First-principles data

Task: estimate the r2SCAN meta-GGA result for PrZn2 (Imma, #74).
Answer: ρλ along the worst axis 14.6 ×10⁻¹⁶ Ω m²

Q: What does r2SCAN meta-GGA give for HfTiPd (P4/nmm)?
A: The ρλ along the worst axis is 18.0 ×10⁻¹⁶ Ω m².

Task: estimate the r2SCAN meta-GGA result for La2Pd3As (Fmmm, #69).
Answer: ρλ along the worst axis 115 ×10⁻¹⁶ Ω m²

Task: estimate the r2SCAN+rVV10 result for FePd2Te6 (C2/m, #12).
Answer: ρλ along the worst axis 26.0 ×10⁻¹⁶ Ω m²

Q: What does r2SCAN meta-GGA give for SrAg2ZnAl (Imm2)?
A: The ρλ along the worst axis is 22.1 ×10⁻¹⁶ Ω m².

Task: estimate the r2SCAN meta-GGA result for Pd3Pt2Au2 (P-1, #2).
Answer: ρλ along the worst axis 11.9 ×10⁻¹⁶ Ω m² and spin polarization P of the electric current 21 %

Task: estimate the r2SCAN meta-GGA result for Ba6Rh2PtAg (R3, #146).
Answer: ρλ along the worst axis 42.2 ×10⁻¹⁶ Ω m²

Q: What does r2SCAN meta-GGA give for Ti2NH (P3m1, #156)?
A: The ρλ along the worst axis is 19.6 ×10⁻¹⁶ Ω m².

Task: estimate the r2SCAN meta-GGA result for ScTiRu2 (P4/mmm, #123).
Answer: ρλ along the worst axis 10.4 ×10⁻¹⁶ Ω m²

Q: What does r2SCAN meta-GGA give for ScFe2Ga2C (P4/mmm, #123)?
A: The ρλ along the worst axis is 19.6 ×10⁻¹⁶ Ω m².

Q: What does r2SCAN meta-GGA give for Y2NbIr4Ge3 (P-4m2, #115)?
A: The ρλ along the worst axis is 58.0 ×10⁻¹⁶ Ω m².

Q: What does r2SCAN meta-GGA give for TaPt3 (P21/m, #11)?
A: The ρλ along the worst axis is 45.6 ×10⁻¹⁶ Ω m².

Task: estimate the r2SCAN meta-GGA result for Ca3Pt8Bi (R3m).
Answer: ρλ along the worst axis 23.5 ×10⁻¹⁶ Ω m²

Q: What does r2SCAN meta-GGA give for Lu2FeGa8 (P4/mmm, #123)?
A: The ρλ along the worst axis is 20.9 ×10⁻¹⁶ Ω m².

Task: estimate the r2SCAN+rVV10 result for InTaS2 (P63/mmc, #194).
Answer: ρλ along the worst axis 37.1 ×10⁻¹⁶ Ω m²

Q: What does r2SCAN meta-GGA give for Zr4C2Sb (Cmcm, #63)?
A: The ρλ along the worst axis is 52.3 ×10⁻¹⁶ Ω m².

Q: What does r2SCAN meta-GGA give for Mg5Rh2Pd (Pbam, #55)?
A: The ρλ along the worst axis is 19.1 ×10⁻¹⁶ Ω m².

Task: estimate the r2SCAN meta-GGA result for Ni2In-type ytterbium(II) hydride.
Answer: ρλ along the worst axis 78.9 ×10⁻¹⁶ Ω m²

Q: What does r2SCAN meta-GGA give for Pd6In5Ga (Cmmm, #65)?
A: The ρλ along the worst axis is 14.7 ×10⁻¹⁶ Ω m².

Q: What does r2SCAN meta-GGA give for Er2Pd2Pb (P4/mbm, #127)?
A: The ρλ along the worst axis is 18.8 ×10⁻¹⁶ Ω m².

Task: estimate the r2SCAN meta-GGA result for MnPtZn2 (Pmmn, #59).
Answer: ρλ along the worst axis 44.2 ×10⁻¹⁶ Ω m²

Task: estimate the r2SCAN meta-GGA result for Pt2AuAl (P4/mmm, #123).
Answer: ρλ along the worst axis 13.2 ×10⁻¹⁶ Ω m²

Task: estimate the r2SCAN meta-GGA result for MgHfPt2 (P4/mmm, #123).
Answer: ρλ along the worst axis 10.1 ×10⁻¹⁶ Ω m²

Q: What does r2SCAN meta-GGA give for Sr2PdCu2 (C2/m, #12)?
A: The ρλ along the worst axis is 32.1 ×10⁻¹⁶ Ω m².

Task: estimate the r2SCAN meta-GGA result for Y2TiZnAs2O2 (P-4m2, #115).
Answer: ρλ along the worst axis 352 ×10⁻¹⁶ Ω m²

Q: What does r2SCAN meta-GGA give for La2Pd2Al (Immm, #71)?
A: The ρλ along the worst axis is 16.2 ×10⁻¹⁶ Ω m².

Q: What does r2SCAN+rVV10 give for Na4Ag3Br8 (C2/m, #12)?
A: The ρλ along the worst axis is 54.8 ×10⁻¹⁶ Ω m² and the spin polarization P of the electric current is -4 %.

Q: What does r2SCAN meta-GGA give for SrYNi2Si4 (Amm2)?
A: The ρλ along the worst axis is 27.1 ×10⁻¹⁶ Ω m².

Q: What does r2SCAN meta-GGA give for Sr2Rh6P5 (I4/mmm)?
A: The ρλ along the worst axis is 33.0 ×10⁻¹⁶ Ω m².

Q: What does r2SCAN meta-GGA give for Ca2Ag3Au (Cm, #8)?
A: The ρλ along the worst axis is 22.0 ×10⁻¹⁶ Ω m².

Task: estimate the r2SCAN meta-GGA result for La7Y2 (P-31m, #162).
Answer: ρλ along the worst axis 24.1 ×10⁻¹⁶ Ω m² and spin polarization P of the electric current -17 %

Q: What does r2SCAN meta-GGA give for Ag2Pd14Te9 (I4/m)?
A: The ρλ along the worst axis is 45.5 ×10⁻¹⁶ Ω m².